First-principles data

Within r²SCAN+D3(BJ)-ATM, TiN (titanium(III) nitride) (under uniaxial strain of +1% in the [001] direction) is found to have a calculated VBM–CBM gap of 0.00 eV. Experimentally, unstrained TiN (rock-salt (B1), Fm-3m) has a band gap of 0 eV (a metal, no gap).